First-principles data

HSE06 gives W-site Sc in 2H-WSe₂ (Δμi = 0 for all elements, relative to the elemental phases) (remark: a hybrid suits this metal reservoir poorly; not checked against measurements) an energy of defect formation with the Fermi level at the gap centre of -0.83 eV, a stable charge state q at midgap EF of -1 e, a defect formation energy ΔHD,q (q = 0, EF = EV) of -0.48 eV, a defect formation energy ΔHD,q (q = -1, EF = EV) of -0.07 eV, a defect formation energy ΔHD,q (q = -2, EF = EV) of 0.79 eV and a defect formation energy ΔHD,q (q = -3, EF = EV) of 2.29 eV.